First-principles data

DFT (r2SCAN) gives cubic AlGaRuCo in F-43m a permittivity at 633 nm (ε1) of -1.5 and a permittivity at 633 nm (ε2) of 20.
DFT (r2SCAN) gives tetragonal RhCaAs in I4/mmm a resistivity times mean free path along worst axis of 57.5 ×10⁻¹⁶ Ω m².
DFT (r2SCAN) gives beta-FeB in Pnma an electrons per atom (filled shells, Fe 3d) of 6.7, a band centre from the Fermi level (filled shells, Fe 3d) of -3.15 eV, an electrons per atom (filled shells, B 2p) of 2.7 and a band centre from the Fermi level (filled shells, B 2p) of -5.72 eV.
DFT (r2SCAN) predicts that hexagonal CuS has a resistivity times mean free path along worst axis of 113 ×10⁻¹⁶ Ω m².
DFT (r2SCAN) predicts that tetragonal Sn3Rh4Ca2Sb in P-4m2 has a quadrupole coupling size (Sb) of 174 MHz and a highest NQR line (Sb) of 52.1 MHz.
r2SCAN+rVV10 gives orthorhombic BiAgNa2 in Cmcm a field gradient Vzz (Na) of -0.49 ×10²¹ V/m², a field gradient's asymmetry (Na) of 0.91, a quadrupole coupling size (Na) of 1.24 MHz, a highest NQR line (Na) of 0.700 MHz, a field gradient Vzz (Ag) of -16.3 ×10²¹ V/m² and a field gradient's asymmetry (Ag) of 0.43.
r2SCAN+rVV10 predicts that LaAgSe2 in Pm has a mean Bader charge (Ag) of 0.22 e, a mean Bader charge (La) of 1.82 e and a mean Bader charge (Se) of -1.02 e.
DFT (r2SCAN) predicts that monoclinic Cs2As2OF10 in P2_1/m has a mean Bader charge (Cs) of 0.96 e, a mean Bader charge (As) of 3.20 e, a mean Bader charge (O) of -1.21 e and a mean Bader charge (F) of -0.71 e.
DFT (r2SCAN) predicts that Sc2RhIn in P4/mmm has a permittivity at 633 nm (ε1) of 0.32 and a permittivity at 633 nm (ε2) of 16.
r2SCAN+U gives triclinic MnLi3Sb4O12 in P1 a magnetic moment of 0.00 μB/atom.
DFT (r2SCAN) gives orthorhombic IrRhO4 in Cmmm a states at the Fermi level of 0.40 per eV per atom.
r2SCAN+rVV10 gives tetragonal ZrBa2Te2S2 in I4/mmm an elastic constant (C11) of 115 GPa, an elastic constant (C12) of 38.3 GPa, an elastic constant (C13) of 19.0 GPa, an elastic constant (C33) of 85.3 GPa, an elastic constant (C44) of 15.7 GPa and an elastic constant (C66) of 37.8 GPa.